Simulation summary

Crystal & Case & Functional & Remark & Adsorption energy before reaction (negative if bound) [eV] & Reaction energy (from the separated reactants to the separated products) [eV] & Reaction energy (from the separated reactants to the separated products, at the best site found) [eV] & Reaction energy (from the separated reactants to the adsorbed products, before desorption) [eV] & Desorption energy of the gaseous product [eV] \\
\hline
(101)-oriented alpha-cristobalite SiO2 with a silanol number of 4.9 OH/nm2 (all single silanols) & reaction O-SiH3* + HCOOH → O-SiH2(O2CH)* + H2 (co-reactant's ligand exchange; following O-H* + SiH3(NiPr2) → O-SiH3* + HNiPr2; the grafted Si is bonded to one O of the surface), in-plane supercell area of 1.63 nm² & rev-vdW-DF2//r²SCAN+rVV10 & not checked against measurements & -0.73 & -0.83 & -1.20 & -0.87 & 0.03 \\